Computed values

| Formula | Symmetry | Case | Theory | Remark | Highest optical phonon frequency at Γ [1/cm] |
|---|---|---|---|---|---|
| MgYAg2 | Fm-3m | - | r2SCAN meta-GGA | without LO-TO splitting | 206 |
| AlScCu2Se4 | I-42m, tetragonal | (001) in-plane biaxial strain of +0.5% | DFT (PBEsol) | without LO-TO splitting | 345 |
| NiAlSb | F-43m | - | DFT (PBEsol) | without LO-TO splitting | 244 |
| Au3Cu | Pm-3m | +3.6% shear strain between [110] and [001] | PET-OMat-S (machine-learned potential) | without LO-TO splitting | 158 |